Calculated properties

pyrite-type SnO2 (Pa-3), (001) surface, 10.2 Å film by HSE06@PBE -> E_vac − E_CBM 6.58 eV [measured: SnO2 (phase not stated): electron affinity = 4.3 eV (conduction band minimum relative to vacuum)]
α-cristobalite germanium dioxide, (0 0 1) facet, 7.2 Å film by PBEsol -> E_vac − E_CBM 5.86 eV
H2LiO2P (C2/m), 2D form, 1 layer by LDA -> E_vac − E_CBM 1.16 eV
BiSbTeSe2, sheet by r²SCAN (remark: doubtful) -> E_vac − E_CBM 4.96 eV
Li9Bi2Sb (Immm), (001) surface, 7.0 Å film by HSE06@PBE -> E_vac − E_CBM 3.37 eV
Al2PSb (R3m), (11-20) facet, 8.3 Å film by PBE0@PBE -> E_vac − E_CBM 3.60 eV
AlGaN2 (P3m1), (11-20) facet, 9.4 Å film by rev-vdW-DF2 -> E_vac − E_CBM 3.77 eV
Mo2S6W (Cm), 2D form, 1 layer by r²SCAN+D3(BJ) -> E_vac − E_CBM 4.36 eV
InBP2 (R3m), (11-20) surface, 5.5 Å film by rev-vdW-DF2 -> E_vac − E_CBM 4.32 eV
S3SeW2 (Pm), 2D form, 1 layer by vdW-DF (remark: doubtful) -> E_vac − E_CBM 4.43 eV
CdHgSTe (P3m1), (11-20) facet, 4.4 Å film by PBE -> E_vac − E_CBM 3.68 eV
PbSe (lead selenide), 2D form by HSE06 (remark: doubtful) -> E_vac − E_CBM 4.38 eV
InGaAl2O6 (P-3m1), (10-10) surface, 5.5 Å film by PBE+D3(BJ) -> E_vac − E_CBM 4.69 eV
MgSe2Zn (R3m), (11-20) facet, 4.1 Å film by PBE+D3 -> E_vac − E_CBM 3.10 eV
Ge3N4 (germanium nitride), (0001) slab, about 8 Å thick, with As for the outermost N by PBE -> E_vac − E_CBM 4.58 eV
CdPbSeTe (R3m), (11-20) facet, 8.7 Å film by PBE -> E_vac − E_CBM 3.45 eV
Pb5S3SeTe (R3m), (11-20) surface, 6.4 Å film by HSEsol -> E_vac − E_CBM 3.85 eV
InS (indium monosulfide) (P6_3/mmc), 2D form, 3 layers by HSE06 -> E_vac − E_CBM 4.39 eV
In2SeS (P63mc), sheet, 3 layers by LAK (remark: doubtful) -> E_vac − E_CBM 4.64 eV
Ag4O4W (I4/mmm), (0 0 1) facet, 4.8 Å film by revTPSS -> E_vac − E_CBM 3.73 eV
Bi2Te3 (bismuth telluride) (R-3m), 2D form, 1 layer by vdW-DF-cx -> E_vac − E_CBM 4.41 eV [measured: Bi2Te3 (R-3m): electron affinity = 5.2 eV]
Al2B3GaN3P3 (P31m), (10-10) facet, 14.3 Å film by PBE+D3(BJ) -> E_vac − E_CBM 3.63 eV
Ga2Al3As4Sb (R3m), (11-20) surface, 4.1 Å film by optB88-vdW -> E_vac − E_CBM 3.83 eV
ILiO4 (I4_1/a), 2D form, 1 layer by PBE0@PBE -> E_vac − E_CBM 4.76 eV
KLuS2 (R-3m), (11-20) surface, 6.0 Å film by PBE -> E_vac − E_CBM 2.38 eV
4H-SnS2 (P63mc), sheet, 4 layers by PBE+D3 (remark: doubtful) -> E_vac − E_CBM 5.73 eV [measured: SnS2 (P-3m1): electron affinity = 4.2 eV]
InSbSe2Te, 2D form by vdW-DF-cx (remark: doubtful) -> E_vac − E_CBM 5.06 eV
HfS2Te2Zr, neutral Te vacancy (next to 1 Hf and 2 Zr) in a sheet, 36-atom cell by HSE06 (remark: doubtful) -> E_vac − E_CBM 4.47 eV
orthorhombic strontium hydride, (0 0 1) facet, 7.2 Å film by RPBE -> E_vac − E_CBM 1.33 eV
AlGaIn3P5 (Imm2), (0 1 0) facet, 6.0 Å film by PBEsol -> E_vac − E_CBM 4.95 eV
AlN4Sc3 (R-3m), (11-20) facet, 7.8 Å film by SCAN -> E_vac − E_CBM 2.94 eV
CdMg4O5 (Immm), (0 1 0) facet, 8.8 Å film by HSE06 -> E_vac − E_CBM 2.51 eV